Simulation summary

B7RhY3 (Cmcm); r2SCAN meta-GGA; imaginary part of the interband dielectric function at 0.5 eV: 32; imaginary part of the interband dielectric function at 0.75 eV: 31; imaginary part of the interband dielectric function at 1 eV: 22; imaginary part of the interband dielectric function at 1.25 eV: 18; imaginary part of the interband dielectric function at 1.5 eV: 11; imaginary part of the interband dielectric function at 2 eV: 13
CaMg3Zn8 (R3m); r2SCAN meta-GGA; imaginary part of the interband dielectric function at 3 eV: 8.8; imaginary part of the interband dielectric function at 5 eV: 2.5
Cu2HfPd (Pmmn); r2SCAN meta-GGA; imaginary part of the interband dielectric function at 0.5 eV: 63; imaginary part of the interband dielectric function at 0.75 eV: 35; imaginary part of the interband dielectric function at 1 eV: 26; imaginary part of the interband dielectric function at 1.25 eV: 17; imaginary part of the interband dielectric function at 1.5 eV: 14; imaginary part of the interband dielectric function at 2 eV: 16
CoLa5Si2 (Pbam); r2SCAN meta-GGA; imaginary part of the interband dielectric function at 0.5 eV: 56; imaginary part of the interband dielectric function at 0.75 eV: 36; imaginary part of the interband dielectric function at 1 eV: 31; imaginary part of the interband dielectric function at 1.25 eV: 29; imaginary part of the interband dielectric function at 1.5 eV: 24; imaginary part of the interband dielectric function at 2 eV: 20
CaCuSb (P63/mmc); r2SCAN meta-GGA; imaginary part of the interband dielectric function at 0.5 eV: 0.00; imaginary part of the interband dielectric function at 0.75 eV: 0.00; imaginary part of the interband dielectric function at 1 eV: 0.05; imaginary part of the interband dielectric function at 1.25 eV: 0.35; imaginary part of the interband dielectric function at 1.5 eV: 1.6; imaginary part of the interband dielectric function at 2 eV: 25
Mg2NiZn3 (R-3m); r2SCAN meta-GGA; imaginary part of the interband dielectric function at 0.5 eV: 54; imaginary part of the interband dielectric function at 0.75 eV: 41; imaginary part of the interband dielectric function at 1 eV: 34; imaginary part of the interband dielectric function at 1.25 eV: 33; imaginary part of the interband dielectric function at 1.5 eV: 31; imaginary part of the interband dielectric function at 2 eV: 25
Y5MgAu6 (Immm); r2SCAN meta-GGA; imaginary part of the interband dielectric function at 3 eV: 8.2; imaginary part of the interband dielectric function at 5 eV: 6.2
YMnC2 (Amm2); r2SCAN meta-GGA; imaginary part of the interband dielectric function at 3 eV: 10; imaginary part of the interband dielectric function at 5 eV: 6.0